DFT results

[r2SCAN] monoclinic zirconium oxide, diffusion of interstitial indium, path: the lowest for long-range travel within one plane, charge +3 (remark: a rival form or path lies close; not checked against measurements): lowest principal value of the saddle's elastic dipole less the ground state's orientation average (positive if it expands the crystal) = 5.3 eV, middle principal value of the saddle's elastic dipole less the ground state's orientation average (positive if it expands the crystal) = 11.4 eV, highest principal value of the saddle's elastic dipole less the ground state's orientation average (positive if it expands the crystal) = 17.1 eV